Compound & Space group & Case & Theory & Remark & Result \\
\hline
HZO & Pc, No. 7 & O_i center, net spin 0 μB at charge +2 and 1 μB at charge +1, in a metastable form at charge +2 & hybrid DFT (HSE06) & one charge is never the lowest (negative U); such energies were too low in their lab check & photon energy of vertical emission on electron capture at charge +2, if radiative 0.95 eV \\
3C-silicon carbide & F-43m, No. 216 & F_C center, net spin 0 μB at charge +3 and 1 μB at charge +2 & hybrid DFT (HSE06) & such energies were too low in their lab check & photon energy of vertical emission on electron capture at charge +3, if radiative 0.96 eV; vertical absorption energy for exciting an electron from the defect at charge +2 to the conduction band 1.31 eV; vertical photoluminescence energy for hole capture at charge +2 0.92 eV; optical ionization energy (vertical) for hole detrapping from charge +3 1.27 eV \\
low quartz (silica) & - & Sn_Si-V_Si complex, net spin 0 μB at charge 0 and 1 μB at charge -1 & DD-r2SCAN & a lower electronic state was found; the same atoms are lower as another defect; such values missed their lab check & photon energy of vertical emission on electron capture at charge 0, if radiative 2.54 eV; optical ionization energy (vertical) for hole detrapping from charge 0 8.04 eV \\
monoclinic zirconium dioxide & P2_1/c, No. 14 & N_O center, on the O site with 3 Zr neighbours at a mean 2.09 Å, net spin 1 μB at charge +2 and 0 μB at charge +1, in a metastable form at charge +2 & DD-r2SCAN & one charge is never the lowest (negative U); such values missed their lab check & photon energy of vertical emission on electron capture at charge +2, if radiative 2.57 eV; vertical absorption energy for exciting an electron from the defect at charge +1 to the conduction band 5.27 eV \\